1. amorphous In-Ga-Zn-O (In:Ga:Zn = 5:1:6), O atom (bonded to 3 In at 2.06 to 2.12 Å), non-defective cell, melt-quench realization 7: LAK on r2SCAN geometries (remark: such values missed their lab check; a learned potential made the glass) C_Q(¹⁷O) 4.54 MHz
2. indium gallium oxide (amorphous, 2 In per 1 Ga), O atom (bonded to 3 In and 1 Ga at 1.85 to 2.36 Å) (the lower in coupling of 2 such), non-defective cell, melt-quench realization 3: r2SCAN with semicore states (remark: such values missed their lab check; a learned potential made the glass) C_Q(¹⁷O) -2.60 MHz
3. amorphous In-Ga-Zn-O (In:Ga:Zn = 1:4:1), O atom (bonded to 3 Ga; to 1 In and 2 Ga without the defect; 2.35 Å from the defect) at interstitial H (charge -1; as H on metal; nearest metals In at 1.9 Å, Ga at 1.9 Å, Zn at 2.6 Å, Ga at 2.8 Å and Zn at 3.1 Å): HSE06 on r2SCAN geometries (remark: such values missed their lab check; a learned potential made the glass; usually not the lowest form at this charge; includes a lasting rearrangement of the glass) C_Q(¹⁷O) 3.94 MHz
4. indium gallium oxide (amorphous, 3 In per 1 Ga), O atom (bonded to 2 In and 1 Ga; 2.84 Å from the defect) at an O vacancy (charge +2; the missing O was bonded to 2 In and 1 Ga; nearest metals In at 2.3 Å, Ga at 2.3 Å, In at 2.4 Å, Ga at 3.2 Å and In at 3.4 Å): HSE06 on r2SCAN geometries (remark: such values missed their lab check; a learned potential made the glass; includes a lasting rearrangement of the glass) C_Q(¹⁷O) 6.35 MHz
5. amorphous In-Ga-Zn-O (In:Ga:Zn = 2:3:1), O atom (bonded to 1 In and 2 Ga at 1.86 to 2.30 Å), non-defective cell, melt-quench realization 5: r2SCAN with semicore states (remark: such values missed their lab check; a learned potential made the glass) C_Q(¹⁷O) 5.84 MHz
6. a-InGaZnO4 (cooling rate 270 K/ps), O atom (bonded to 1 In and 2 Ga; 3.90 Å from the defect) at an O vacancy with one H 3.5 Å away (charge -1; as H on metal; the missing O was bonded to 1 In and 3 Zn; the metals nearest to the vacant site are In at 1.6 Å, In at 1.8 Å, Zn at 2.0 Å, Zn at 3.6 Å and In at 3.9 Å): HSE06 on r2SCAN geometries (remark: such values missed their lab check; a learned potential made the glass; metals trap two of the electrons, and in HSE06 such forms are almost never as stable as charge +1; includes a lasting rearrangement of the glass) C_Q(¹⁷O) 5.45 MHz
7. indium gallium oxide (amorphous, 1 In per 1 Ga), O atom (bonded to 3 Ga; 3.93 Å from the defect) at an O vacancy (charge +2; the missing O was bonded to 1 In and 2 Ga; nearest metals Ga at 2.1 Å, In at 2.3 Å, Ga at 2.4 Å, Ga at 3.0 Å and In at 3.5 Å): HSE06 on r2SCAN geometries (remark: such values missed their lab check; a learned potential made the glass) C_Q(¹⁷O) 5.72 MHz
8. amorphous Ga-Zn oxide (Ga:Zn = 5:1), O atom (bonded to 2 Ga and 1 Zn; 3.08 Å from the defect) at interstitial H (charge -1; as H on metal; nearest metals Ga at 1.5 Å, Zn at 2.0 Å, Ga at 3.0 Å, Ga at 3.3 Å and Ga at 3.3 Å): r²SCAN (remark: such values missed their lab check; a learned potential made the glass; usually not the lowest form at this charge; includes a lasting rearrangement of the glass; the sign means little, as η is near 1) C_Q(¹⁷O) 4.64 MHz, η_Q 1
9. gallium zinc oxide (amorphous, 2 Ga per 1 Zn), O atom (bonded to 2 Ga and 1 Zn; 3.31 Å from the defect) at an O vacancy holding two H (charge 0; as two H on metals; the missing O was bonded to 2 Ga and 2 Zn; nearest metals Ga at 2.2 Å, Ga at 2.4 Å, Zn at 2.5 Å, Zn at 2.6 Å and Ga at 3.6 Å): r²SCAN (remark: such values missed their lab check; a learned potential made the glass) C_Q(¹⁷O) 4.96 MHz, η_Q 0.20
10. amorphous In-Ga-Zn-O (In:Ga:Zn = 1:3:6), O atom (bonded to 1 Ga and 3 Zn; 3.77 Å from the defect) at an O vacancy holding one H (charge +1; as H on metal; the missing O was bonded to 1 Ga and 3 Zn; nearest metals Zn at 1.6 Å, Ga at 2.3 Å, Zn at 2.5 Å, Ga at 3.0 Å and Zn at 3.2 Å): LAK on r2SCAN geometries (remark: such values missed their lab check; a learned potential made the glass) C_Q(¹⁷O) -2.95 MHz
11. amorphous In-Ga-Zn-O (In:Ga:Zn = 2:1:1), O atom (bonded to 3 In and 1 Ga; 3.37 Å from the defect) at an O vacancy with one H 2.3 Å away (charge -1; as H on metal; the missing O was bonded to 1 In, 1 Ga and 1 Zn; the metals nearest to the vacant site are Ga at 1.6 Å, In at 1.8 Å, Zn at 2.6 Å, Zn at 2.9 Å and Ga at 3.4 Å): LAK on r2SCAN geometries (remark: such values missed their lab check; a learned potential made the glass; metals trap two of the electrons, and in HSE06 such forms are almost never as stable as charge +1) C_Q(¹⁷O) -2.19 MHz
12. amorphous In-Ga-Zn oxide (In:Ga:Zn = 3:1:2), O atom (bonded to 2 In and 2 Zn; 2.91 Å from the defect) at an O vacancy holding one H (charge -1; as H on metal; the missing O was bonded to 1 In and 2 Zn; nearest metals Zn at 1.8 Å, Zn at 2.0 Å, In at 2.1 Å, In at 3.3 Å and Ga at 3.4 Å): HSE06 on r2SCAN geometries (remark: such values missed their lab check; a learned potential made the glass; it may ionize in a larger cell; metals trap two of the electrons, and in HSE06 such forms are almost never as stable as charge +1) C_Q(¹⁷O) 2.78 MHz
13. indium zinc oxide (amorphous, 2 In per 1 Zn), O atom (bonded to 2 In and 2 Zn at 1.89 to 2.21 Å), non-defective cell, melt-quench realization 4: r2SCAN with semicore states (remark: such values missed their lab check; a learned potential made the glass) C_Q(¹⁷O) -2.01 MHz
14. amorphous In-Ga-Zn-O (In:Ga:Zn = 1:1:4), O atom (bonded to 1 Ga and 2 Zn; 1.69 Å from the defect) at interstitial H (charge +1; as a hydroxyl; nearest metals Zn at 2.4 Å, Ga at 2.4 Å, Zn at 2.6 Å, In at 2.7 Å and Ga at 2.8 Å): LAK on r2SCAN geometries (remark: such values missed their lab check; a learned potential made the glass; includes a lasting rearrangement of the glass; the sign means little, as η is near 1) C_Q(¹⁷O) -3.19 MHz
15. amorphous In-Ga-Zn oxide (In:Ga:Zn = 10:1:1), O atom (bonded to 3 In; 2.84 Å from the defect) at an O vacancy (charge +2; the missing O was bonded to 4 In; nearest metals In at 2.1 Å, In at 2.4 Å, In at 2.4 Å, In at 2.7 Å and In at 3.6 Å): r²SCAN (remark: such values missed their lab check; a learned potential made the glass) C_Q(¹⁷O) 4.50 MHz, η_Q 0.60
16. amorphous In-Ga-Zn-O (In:Ga:Zn = 1:3:2), O atom (bonded to 1 Ga and 2 Zn; 3.16 Å from the defect) at an O vacancy holding one H (charge -1; as H on metal; the missing O was bonded to 2 Ga and 1 Zn; nearest metals Ga at 1.6 Å, Zn at 1.7 Å, Ga at 1.9 Å, Ga at 2.9 Å and Zn at 3.4 Å): r²SCAN (remark: such values missed their lab check; a learned potential made the glass; it may ionize in a larger cell; metals trap two of the electrons, and in HSE06 such forms are almost never as stable as charge +1; the sign means little, as η is near 1) C_Q(¹⁷O) 4.21 MHz, η_Q 0.98